Calculated properties

compound; symmetry; method; result
AuGa2SrZn; I-4m2; DFT (r2SCAN); "absorption of a small sphere in water (400 to 700 nm) 23 μm²/μm³; absorption of a small sphere in water (700 to 1350 nm) 5.7 μm²/μm³"
F6HfPd; Fm-3m; r²SCAN shifted to the HSE06 gap; "refractive index at long wavelengths 1.48; electronic permittivity 2.20; refractive index at 589 nm 1.50; Abbe number 38; onset of direct absorption at 1 per μm 4.64 eV; calculated onset above band gap 0.00 eV"
AgAs2Pd5; Immm; DFT (r2SCAN); resistivity times mean free path along worst axis 18.6 ×10⁻¹⁶ Ω m²
Rh6TaTi5; Immm; DFT (r2SCAN); "mean Bader charge (Ti) 1.43 e; mean Bader charge (Ta) 0.78 e; mean Bader charge (Rh) -1.32 e"
ScZr3Pd12; P4/mmm; DFT (r2SCAN); states at the Fermi level 0.086 per eV per atom
Al2Au4YZn; R-3m; DFT (r2SCAN); "unscreened plasma energy of free electrons 5.99 eV; least unscreened plasma energy over polarisations 4.82 eV; lowest plasmon 12.48 eV; plasmonic quality −ε1/ε2 at 633 nm 0.71; sunlight absorbed by an opaque piece 28 %; daylight through a 10 nm film 28 %"
GdNaO12P4; P21/c; DFT (r2SCAN); "effective density of valence states at 300 K 8e+20 per cm³; distance to the next valence band of its spin 0.00 eV; distance to the valence top of the other spin 0.00 eV"
Br7NpTl3; Cm; hybrid DFT (HSE06); calculated band gap 1.95 eV
CuPt5Zn4; P4/mmm; DFT (r2SCAN); "electrons per atom (filled shells, Pt 5d) 9.3; band centre from the Fermi level (filled shells, Pt 5d) -3.26 eV; electrons per atom (filled shells, Cu 3d) 9.7; band centre from the Fermi level (filled shells, Cu 3d) -2.31 eV; electrons per atom (filled shells, Zn 3d) 10; band centre from the Fermi level (filled shells, Zn 3d) -7.34 eV"
RbBa3SbO6; R-3c; DFT (r2SCAN); "mean Bader basin volume (Rb) 22.9 Å³; mean Bader basin volume (Ba) 24.7 Å³; mean Bader basin volume (Sb) 9.3 Å³; mean Bader basin volume (O) 15.2 Å³"
B4TaV; P6/mmm; DFT (r2SCAN); "permittivity at 633 nm (ε1) -14; permittivity at 633 nm (ε2) 15"
ordered Sr0.5Ca0.5SO4; P-3m1; r²SCAN + spin-orbit coupling; "valence spin splitting 0.00 meV; valence spin splitting coefficient α 0.00 eV Å; conduction spin splitting 0.00 meV; conduction spin splitting coefficient α 0.00 eV Å"
Br12EuLa6Os; P-1; r²SCAN+rVV10; "mean Bader charge (La) 1.65 e; mean Bader charge (Eu) 1.54 e; mean Bader charge (Os) -2.54 e; mean Bader charge (Br) -0.74 e"
Ca2Mg5N2P3; I4/mmm; DFT (r2SCAN); "unscreened plasma energy of free electrons 2.11 eV; least unscreened plasma energy over polarisations 1.46 eV; lowest plasmon 14.79 eV; sunlight absorbed by an opaque piece 74 %; daylight through a 10 nm film 86 %; width of hyperbolic range 0.00 eV"
CuGaMn; P63/mmc; DFT (r2SCAN); formation energy -0.19 eV/atom
Pt2AuZn3; P4/mmm; DFT (r2SCAN); resistivity times mean free path along worst axis 12.8 ×10⁻¹⁶ Ω m²